Computed values

According to DFT (r2SCAN), Tl at the Σ5 symmetric tilt grain boundary on the (310) plane with [001] tilt axis in fcc Au (substituting for Au 1.4 Å from the boundary plane, one solute atom per 0.54 nm²) (remark: this method missed its lab check) has a segregation energy from a substitutional site in bulk Au (negative if bound) of -0.76 eV. At the r2SCAN+rVV10//rev-vdW-DF2 level, CH₂OH on I/Mo(110) at an I precoverage of 6.2 atoms/nm² (1.12 nm² cell) (remark: the same calculation in rev-vdW-DF2 missed its lab check on clean surfaces) shows a formation energy (against CH4(g), H2O(g) and H2(g)) of 1.43 eV and a change in adsorption energy from the clean surface (positive if weaker) of 0.96 eV.